DFT results

harmonic transition-state theory on rev-vdW-DF2 predicts that the elementary step RuCl4* + AlH2* → AlH2Cl* + RuCl3* on Al/Ru-terminated RuAl(110) (remark: this method missed its lab check on barriers; further bonds break past the saddle) has a lg(kf/s⁻¹) at 200 °C, site-normalised, unit coverages of 4.4, a lg(kf/s⁻¹) at 300 °C, site-normalised, unit coverages of 5.9, a lg(kf/s⁻¹) at 400 °C, site-normalised, unit coverages of 6.9 and a base-10 logarithm of the per-site reverse rate constant in s⁻¹ at 300 °C and unit coverages of 0.4.
harmonic transition-state theory on optB88-vdW//rev-vdW-DF2 predicts that the reaction H2O* + F* → HF* + OH* on Rh(111) precovered with 11.9 F per nm² (1.01 nm² cell) (remark: the same calculation in rev-vdW-DF2 missed its lab check on clean surfaces' barriers; the barrier may be too low, as DFT didn't follow the whole path) has a lg(kf/s⁻¹) at 200 °C, site-normalised, unit coverages of 4.9, a lg(kf/s⁻¹) at 300 °C, site-normalised, unit coverages of 6.3 and a lg(kf/s⁻¹) at 400 °C, site-normalised, unit coverages of 7.3.
harmonic transition-state theory on RPBE//rev-vdW-DF2 gives the reaction Ir(cod)(Cp)* → Ir(cyclo[CCH2CH2CHCHCH2CH2CH])(Cp)* + H* on Ir(111) precovered with 5.6 NH per nm² (1.61 nm² cell, cod: 1,5-cyclooctadiene) (remark: the layer has a lower arrangement that the search missed; the layer rearranges into a higher form than its reference, and a lower one may exist; the search may have missed a lower arrangement of the layer; may be too fast, as any rise to the separated fragments isn't counted; the reactant is unbound in this method, so this means little) a log10 of the forward rate constant in s⁻¹ at 200 °C of -7.7, a log10 of the forward rate constant in s⁻¹ at 300 °C of -4.1 and a log10 of the forward rate constant in s⁻¹ at 400 °C of -1.6.
harmonic transition-state theory on optB88-vdW//rev-vdW-DF2 gives RuH2(PF3)4* → RuH(PF3)4* + H* on Ru(0001) precovered with 7.5 O/nm² (A = 1.59 nm²) (remark: the same calculation in rev-vdW-DF2 missed its lab check on clean surfaces' barriers; an adsorbed state may be short-lived; it may split as it lands; may be too fast, as any rise to the separated fragments isn't counted) a log10 of the forward rate constant in s⁻¹ at 200 °C of 6.9, a log10 of the forward rate constant in s⁻¹ at 300 °C of 7.9 and a log10 of the forward rate constant in s⁻¹ at 400 °C of 8.7.
harmonic transition-state theory on rev-vdW-DF2 predicts that hydrogen transfer from cyclo[CH2CH2CH2CH2CH2CH2CH2CH2]* to the mixed Al–Cu-terminated η2-CuAl(001) surface (axes b < c < a), giving cyclo[CH2CH2CH2CH2CH2CH2CH2CH]* + H* (remark: this method missed its lab check on barriers) has a log10 of the forward rate constant in s⁻¹ at 200 °C of -1.5, a log10 of the forward rate constant in s⁻¹ at 300 °C of 0.9, a log10 of the forward rate constant in s⁻¹ at 400 °C of 2.6, a base-10 logarithm of the per-site reverse rate constant in s⁻¹ at 300 °C and unit coverages of 0.5 and a log10 of the probability of reaction per surface impingement from the gas at 300 °C of -10.6.
harmonic transition-state theory on r²SCAN+rVV10//rev-vdW-DF2 predicts that the reaction Co(iPr-dad)2* → Co(CH3CH(CH3)NCHCNCH(CH3)CH3)(iPr-dad)* + H* on Si-terminated CoSi2(111) precovered with 6.1 Co per nm² (1.49 nm² cell, iPr-dad: 1,4-diisopropyl-1,4-diazabutadiene) (remark: the same calculation in rev-vdW-DF2 missed its lab check on clean surfaces' barriers; may include the slab's own magnetism; may be too fast, as any rise to the separated fragments isn't counted) has a log10 of the forward rate constant in s⁻¹ at 200 °C of 11.7, a log10 of the forward rate constant in s⁻¹ at 300 °C of 12.0, a log10 of the forward rate constant in s⁻¹ at 400 °C of 12.2 and a log10 of the probability of reaction per surface impingement from the gas at 300 °C of 0.0.
harmonic transition-state theory on RPBE//rev-vdW-DF2 predicts that the reaction SiH3N(C(CH3)(NCH(CH3)2))(CH(CH3)2)* → SiH2N(C(CH3)(NCH(CH3)2))(CH(CH3)2)* + H* on Cu(111) (remark: a lower, chelated state may have been missed; the reactant is unbound in this method, so this means little) has a log10 of the forward rate constant in s⁻¹ at 200 °C of 12.9, a log10 of the forward rate constant in s⁻¹ at 300 °C of 12.9 and a log10 of the forward rate constant in s⁻¹ at 400 °C of 13.0.
harmonic transition-state theory on optB88-vdW//rev-vdW-DF2 predicts that the reaction CH3N(CH3)CHCH* → N(CH3)2* + C2H2* on Al-terminated NiAl(100) (remark: the same calculation in rev-vdW-DF2 missed its lab check on barriers) has a log10 of the forward rate constant in s⁻¹ at 200 °C of 10.1, a log10 of the forward rate constant in s⁻¹ at 300 °C of 10.9, a log10 of the forward rate constant in s⁻¹ at 400 °C of 11.5 and a base-10 logarithm of the per-site reverse rate constant in s⁻¹ at 300 °C and unit coverages of 4.6.
harmonic transition-state theory on r²SCAN+rVV10//rev-vdW-DF2 predicts that the reaction NO* → N* + O* on Al/Cu-terminated θ-CuAl2(101) (remark: the same calculation in rev-vdW-DF2 missed its lab check on barriers) has a log10 of the forward rate constant in s⁻¹ at 200 °C of 12.1, a log10 of the forward rate constant in s⁻¹ at 300 °C of 12.3 and a log10 of the forward rate constant in s⁻¹ at 400 °C of 12.4.
harmonic transition-state theory on optB88-vdW//rev-vdW-DF2 gives the reaction AlBr2* → AlBr* + Br* on Al-terminated D023-ZrAl3(110) (remark: the same calculation in rev-vdW-DF2 missed its lab check on barriers) a log10 of the forward rate constant in s⁻¹ at 200 °C of 10.1, a log10 of the forward rate constant in s⁻¹ at 300 °C of 10.5, a log10 of the forward rate constant in s⁻¹ at 400 °C of 10.8 and a base-10 logarithm of the per-site reverse rate constant in s⁻¹ at 300 °C and unit coverages of 11.2.
harmonic transition-state theory on RPBE//rev-vdW-DF2 predicts that the reaction Co(acac)2* → Co(acac)* + acac* on Al/Co-terminated CoAl(110) (acac: acetylacetonate) (remark: the program warned about an electronic state; the reactant is unbound in this method, so this means little) has a log10 of the forward rate constant in s⁻¹ at 200 °C of 6.7, a log10 of the forward rate constant in s⁻¹ at 300 °C of 8.2 and a log10 of the forward rate constant in s⁻¹ at 400 °C of 9.2.
harmonic transition-state theory on optB88-vdW//rev-vdW-DF2 gives COH* scission to CO* + H* on Si-terminated ZrSi2 (021) (axis convention c < a < b) (remark: the same calculation in rev-vdW-DF2 missed its lab check on barriers) a log10 of the forward rate constant in s⁻¹ at 200 °C of 8.7, a log10 of the forward rate constant in s⁻¹ at 300 °C of 9.3, a log10 of the forward rate constant in s⁻¹ at 400 °C of 9.8 and a base-10 logarithm of the per-site reverse rate constant in s⁻¹ at 300 °C and unit coverages of 0.1.